Simulation summary

When a neutral Cu vacancy in CrPt6Cu (Fm-3m) (32-atom cell) is calculated with LDA, the density of states within about 0.4 eV of the Fermi energy is 1.133 states/eV per atom, the DOS spin polarization near EF is 20.19 % and the largest on-site spin moment is 2.475 μ_B.
We ran r2SCAN+rVV10 on AsSe2 (C2/m, No. 12) and found that its calculated electronic band gap is 0.7 eV.
When the Mn_Fe defect (site 1 of 3) in W2Fe3Al2 (R3m, No. 160) (1 in every 12 substituted) is calculated with r²SCAN (remark: doubtful), the calculated occupied-unoccupied gap is 0.142 eV.
When a (101) thin film of Fe4CoSi (around 11 Å in thickness, indices relative to the ordered structure's axes) is calculated with HSE06, the work function is 3.9 eV.
When the Ni_Pd defect in PdAuAgIn (I-4m2, No. 119) (1 in every 8 substituted) is calculated with HSE06, the substitutional energy is 1.2 eV.
We ran PET-OMat-S (machine-learned potential) on a (0 0 1) slab of Ca4LaSe5 (I4/mmm, No. 139) (14.8 Å thin film) and found that its specific surface energy is 0.4 J/m².
We ran PBEsol on a (0 1 0) slab of Ag2CdSiS3Te (Cm, No. 8) (7.9 Å thin film) and found that its calculated electronic band gap is 1.7 eV.
When a (1 0 0) slab of CoNbGe2 (P4/nmm, No. 129) (12.9 Å thin film) is calculated with r2SCAN+rVV10, the specific surface energy is 2.2 J/m².
We ran optB88-vdW on the Ta_Al[0] defect in Ta2Ir2AlSb (Fdd2, No. 43) (24-atom simulation cell, with respect to the elemental phases) (remark: doubtful: it includes the strain energy of another functional's geometry) and found that its defect formation enthalpy ΔHf is 3.1 eV.
When La2SnSe5 (Pbam, No. 55) is calculated with MACE-MPA-0 (machine-learned potential), the E_form is -1.4 eV atom⁻¹.
We ran PBEsol on a (11-20) slab of Ta3VN4 (P-6m2, No. 187) (4.3 Å thin film) and found that its calculated electronic band gap is 0.0 eV.
When Cu2GeS3 (Imm2, No. 44) is calculated with r²SCAN, the a-axis lattice constant is 3.748 angstrom, the lattice parameter b is 11.10 angstrom, the unit-cell edge length c is 5.277 angstrom, the ρ_calc is 4.475 g/cc, the average distance from each atom to its closest neighbor is 2.247 angstrom and the shortest interatomic distance is 2.211 angstrom. In the lab, Cu2GeS3 (tetragonal) shows a density of 4.46 g/cm³ (experimental, not X-ray).